With r2SCAN with HSE06 band edges, we obtain for C(O) in ZnO (P63mc) (2b site (1/3, 2/3, 0.96)) a trap level Et − Ev (4+/3+) of 0.79 eV and a trap depth Ec − Et (4+/3+) of 1.65 eV.

With hybrid DFT (HSE06), we obtain for Se vacancy in BaYCuTe2Se (Cmcm) (remark: further charges may be stable) a trap level Et − Ev (2+/0) of 0.71 eV and a trap depth Ec − Et (2+/0) of 0.56 eV.

With r2SCAN with HSE06 band edges, we obtain for La(Ge) in zinc blende GeSi a trap level Et − Ev (+/0) of 0.29 eV, a trap depth Ec − Et (+/0) of 0.81 eV, a trap level Et − Ev (0/-) of 0.43 eV and a trap depth Ec − Et (0/-) of 0.67 eV.

With hybrid DFT (HSE06), we obtain for Fe(Ca) in orthorhombic Ca2Sn (Wyck. 4c, x/a = 0.16, y/b = 0.25, z/c = 0.57) a trap level Et − Ev (0/-) of 0.31 eV and a trap depth Ec − Et (0/-) of 0.08 eV.

Calculations on W(Ta) in beta-Li3TaO4 (C2/c) with r2SCAN with HSE06 band edges yield a trap level Et − Ev (+/0) of 4.47 eV, a trap depth Ec − Et (+/0) of 1.74 eV, a trap level Et − Ev (0/-) of 4.89 eV, a trap depth Ec − Et (0/-) of 1.33 eV, a trap level Et − Ev (-/2-) of 5.25 eV and a trap depth Ec − Et (-/2-) of 0.97 eV.

With hybrid DFT (HSE06), we obtain for Na(Si) in diamond cubic Si a trap level Et − Ev (+/0) of 0.41 eV and a trap depth Ec − Et (+/0) of 0.74 eV. When Si (Fd-3m) is measured, the defect level below the conduction band is 0.0315 eV (for Na, donor, electrical).

Calculations on Se(i) in Tl2HfSe3 (P21/m) with hybrid DFT (HSE06) (remark: further charges may be stable) yield a trap level Et − Ev (0/2-) of 0.80 eV and a trap depth Ec − Et (0/2-) of 0.22 eV.

With r2SCAN with HSE06 band edges, we obtain for Zr(i) in La2Zr2O7 pyrochlore (remark: further charges may be stable) a trap level Et − Ev (4+/2+) of 3.86 eV and a trap depth Ec − Et (4+/2+) of 1.74 eV.